Ce₃SiCl₂ (Immm) / r²SCAN / ΔHf: -1.5 eV per atom
VFeO₄ (I4̄) / r²SCAN+U / ΔHf: -2.0 eV per atom; vs observed: VFeO4 (P-1): formation enthalpy = -277.72 kcal/mol (298 K)